We ran DFT-r2SCAN on trigonal Hf2O (space group P-3m1) (in the unit cell of Ti2O) and found that its electronic density of states near the Fermi level (within about 0.2 eV) is 0.182 states/eV per atom, its ⟨vF⟩ is 7.530 10⁵ m/s, its orientationally averaged unscreened plasma frequency is 4.949 eV, its free-carrier plasma energy in the ab plane is 4.211 eV, its Drude plasma frequency for light polarized along c is 6.166 eV and its ρ × λ (directional average) is 16.20 10⁻¹⁶ Ω m².
We ran SOGGA on tetragonal NbWAl (space group I4mm) (in the unit cell of VWAl) and found that its electronic density of states near the Fermi level (within about 0.2 eV) is 0.545 states/eV per atom, its ⟨vF⟩ is 4.103 10⁵ m/s, its orientationally averaged unscreened plasma frequency is 4.278 eV, its free-carrier plasma energy in the ab plane is 4.116 eV, its Drude plasma frequency for light polarized along c is 4.583 eV and its ρ × λ (directional average) is 12.85 10⁻¹⁶ Ω m².
When hexagonal ScCu3 (space group P6_3/mmc) is calculated with DFT (LDA), the electronic density of states near the Fermi level (within about 0.2 eV) is 0.566 states/eV per atom.
When tetragonal SrMg2Sn2 (space group I4/mmm) (under uniaxial strain of +2.4% in the [110] direction, other dimensions fixed) is calculated with DFT-HSE06, the electronic density of states near the Fermi level (within about 0.2 eV) is 0.232 states/eV per atom, the energy difference ΔE with respect to the unstrained lattice is 3.049 meV atom⁻¹ and the uniaxial stress σ (positive in tension) is 1.399 GPa.
When fluorite-type AuIn2 (uniaxially strained by +0.8% along [111]) is calculated with AM05, the electronic density of states near the Fermi level (within about 0.2 eV) is 0.345 states/eV per atom, the ⟨vF⟩ is 11.82 10⁵ m/s, the energy difference ΔE with respect to the unstrained lattice is 0.233 meV atom⁻¹ and the uniaxial stress σ (positive in tension) is 0.509 GPa.
When rhombohedral PdPt2Bi2 (space group R-3m) is calculated with TPSS, the electronic density of states near the Fermi level (within about 0.2 eV) is 0.417 states/eV per atom.
We ran DFT-HSE06 on tetragonal LaCuN (space group P4/nmm) and found that its electronic density of states near the Fermi level (within about 0.2 eV) is 0.212 states/eV per atom.
When monoclinic Al2Rh (space group C2/m) is calculated with DFT-HSE06, the electronic density of states near the Fermi level (within about 0.2 eV) is 0.353 states/eV per atom.
When orthorhombic MgPd5 (space group Cmmm) is calculated with HISS, the electronic density of states near the Fermi level (within about 0.2 eV) is 0.523 states/eV per atom, the Hill-averaged shear modulus GH is 43.00 GPa, the aggregate Young's modulus Y (VRH) is 117.5 GPa, the Voigt-Reuss-Hill Poisson ratio ν_VRH is 0.366, the polycrystalline longitudinal sound velocity is 4.470 km s⁻¹ and the transverse wave speed cT in a polycrystalline solid is 2.054 km s⁻¹.
When rhombohedral Sn2Ge5C (space group R3m) is calculated with DFT-PBEsol, the electronic density of states near the Fermi level (within about 0.2 eV) is 0.257 states/eV per atom, the stiffness matrix element C11 is 93.07 GPa, the stiffness matrix element C12 is 33.99 GPa, the stiffness matrix element C13 is 11.49 GPa, the stiffness matrix element C33 is 61.91 GPa and the stiffness matrix element C44 is -1.84 GPa.
When tetragonal AuBiOTe (space group P4/nmm) is calculated with DFT (LDA), the electronic density of states near the Fermi level (within about 0.2 eV) is 0.083 states/eV per atom.
We ran MS-B86bl on tetragonal SrYGa (space group P4/nmm) and found that its electronic density of states near the Fermi level (within about 0.2 eV) is 0.538 states/eV per atom.
We ran optB88-vdW on trigonal Ti2PtS3Se3 (space group P3m1) and found that its electronic density of states near the Fermi level (within about 0.2 eV) is 0.181 states/eV per atom.
When orthorhombic Mg3RhGa2 (space group Immm) (uniaxially strained by -2% along [100]) is calculated with DFT-HSE06 (remark: doubtful: it relaxed to a cell whose proportions differ from the given one's by over 8%), the electronic density of states near the Fermi level (within about 0.2 eV) is 0.336 states/eV per atom, the energy difference ΔE with respect to the unstrained lattice is 2.137 meV atom⁻¹ and the uniaxial stress σ (positive in tension) is -2.114 GPa.
When orthorhombic Hf2NbAlC4 (space group Pmmm) is calculated with DFT-HSE06, the electronic density of states near the Fermi level (within about 0.2 eV) is 0.091 states/eV per atom.
When Ti2Cu3Ga (space group P4/mmm) is calculated with revTPSS (remark: doubtful), the electronic density of states near the Fermi level (within about 0.2 eV) is 0.628 states/eV per atom.
We ran AM05 on hexagonal Cu3Sn (space group P6_3/mmc) (remark: doubtful) and found that its electronic density of states near the Fermi level (within about 0.2 eV) is 0.292 states/eV per atom.
When Sc2Pd2ZnAu (space group Amm2) is calculated with r²SCAN+SOC, the electronic density of states near the Fermi level (within about 0.2 eV) is 0.441 states/eV per atom.
We ran DFT-HSE06 on tetragonal CdCaTe2 (space group P4/mmm) and found that its electronic density of states near the Fermi level (within about 0.2 eV) is 0.182 states/eV per atom and its ⟨vF⟩ is 3.717 10⁵ m/s.
When NiAu2In (space group P4/mmm) (on the lattice of PdAu2In) is calculated with DFT-r2SCAN, the electronic density of states near the Fermi level (within about 0.2 eV) is 0.496 states/eV per atom, the ⟨vF⟩ is 5.921 10⁵ m/s, the spin polarization near EF is -9.78 %, the maximum local spin moment is 0.316 μ_B, the orientationally averaged unscreened plasma frequency is 5.976 eV and the free-carrier plasma energy in the ab plane is 6.330 eV.
When orthorhombic Y2Pt2In (space group Immm) is calculated with WC, the electronic density of states near the Fermi level (within about 0.2 eV) is 0.597 states/eV per atom.
When hexagonal Mg2CoSn (space group P6_3/mmc) is calculated with DFT-HSE06, the electronic density of states near the Fermi level (within about 0.2 eV) is 0.392 states/eV per atom.
We ran DFT (LDA) on orthorhombic ScGeSe3 (space group Cmc2_1) and found that its electronic density of states near the Fermi level (within about 0.2 eV) is 0.285 states/eV per atom.
When BaCaMg (space group I4mm) (+1% biaxial strain in the (110) plane) is calculated with r²SCAN+D3(BJ)-ATM, the electronic density of states near the Fermi level (within about 0.2 eV) is 1.051 states/eV per atom, the ⟨vF⟩ is 3.388 10⁵ m/s, the energy difference ΔE with respect to the unstrained lattice is 1.140 meV atom⁻¹ and the direction-averaged in-plane stress σip (positive for tension) is 0.397 GPa.
We ran HSEsol on tetragonal Cd3SnSeTe3 (space group P4/mmm) and found that its electronic density of states near the Fermi level (within about 0.2 eV) is 0.178 states/eV per atom.
When NiAg7 (space group Fm-3m) is calculated with DFT-r2SCAN, the electronic density of states near the Fermi level (within about 0.2 eV) is 0.278 states/eV per atom.
When Pt2CuLi (space group Pmmm) is calculated with r²SCAN+SOC, the electronic density of states near the Fermi level (within about 0.2 eV) is 0.657 states/eV per atom and the ⟨vF⟩ is 4.268 10⁵ m/s.
When orthorhombic scandium monogermanide (space group Cmcm) is calculated with DFT (LDA), the electronic density of states near the Fermi level (within about 0.2 eV) is 0.497 states/eV per atom and the ⟨vF⟩ is 4.490 10⁵ m/s.
We ran LAK on tetragonal Nb3Pt4 (space group I4/mmm) and found that its electronic density of states near the Fermi level (within about 0.2 eV) is 0.551 states/eV per atom.
When orthorhombic AgInGa2 (space group Pmm2) (in the unit cell of AgInSn2) is calculated with DFT-HSE06 (remark: doubtful: it relaxed to a cell whose proportions differ from the given one's by over 8%), the electronic density of states near the Fermi level (within about 0.2 eV) is 0.483 states/eV per atom and the ⟨vF⟩ is 8.412 10⁵ m/s.
We ran r²SCAN-L on tetragonal Ti5Re3 (space group P4/mmm) and found that its electronic density of states near the Fermi level (within about 0.2 eV) is 1.235 states/eV per atom.
When Ta2WTi (space group Fm-3m) (on the lattice of Ta2WRu) is calculated with LDA (VWN), the electronic density of states near the Fermi level (within about 0.2 eV) is 1.378 states/eV per atom.